Computed values

| Compound | Space group | Case | Functional | Remark | Result |
|---|---|---|---|---|---|
| MgSiO3 | C2/m, #12 | - | vdW-DF | - | hole mass (harmonic mean over directions) 2.788 m_e |
| ScTaO4 | I-4m2, #119 | - | r2SCAN | - | hole mass (harmonic mean over directions) 1.822 m_e |
| InSbSe3 | R3m, #160 | two-dimensional crystal, 2L | LDA | - | hole mass (harmonic mean over directions) 0.400 m_e |
| AlGa3SbAs3 | R3m, #160 | - | r2SCAN | - | hole mass (harmonic mean over directions) 0.124 m_e; shear modulus (Hill average) 42.50 GPa; Young's modulus (Hill average) 105.4 GPa; energy of mixing from Al4SbAs3 and Ga4SbAs3 in the P-43m structure 2.826 meV/atom; Poisson's ratio (Hill average) 0.240; Vickers hardness (empirical estimate) 6.418 GPa |
| AuBr | P42/ncm | sheet, 1 layer | PBE+D3(BJ) | - | hole mass (harmonic mean over directions) 0.543 m_e |
| 3R-WS2 | R3m, #160 | two-dimensional crystal, 2L | r²SCAN+D3(BJ) | - | hole mass (harmonic mean over directions) 0.945 m_e |
| Ba2HF3 | R3m, #160 | - | PBEsol | doubtful | hole mass (harmonic mean over directions) 5.227 m_e |
| NiTiCl6 | R3, #146 | two-dimensional crystal, 2L | PBEsol | doubtful | hole mass (harmonic mean over directions) 3.772 m_e |
| Al7P3Sb3As | P1, #1 | - | vdW-DF-cx | - | hole mass (harmonic mean over directions) 0.308 m_e |
| In3AlO6 | R3, #146 | - | r²SCAN+rVV10 | - | hole mass (harmonic mean over directions) 2.676 m_e |
| Ge2TeSe | Pmc21, #26 | - | vdW-DF-cx | - | hole mass (harmonic mean over directions) 0.274 m_e |
| InAlS3 | Cm, #8 | - | PBE+D3(BJ) | - | hole mass (harmonic mean over directions) 0.819 m_e |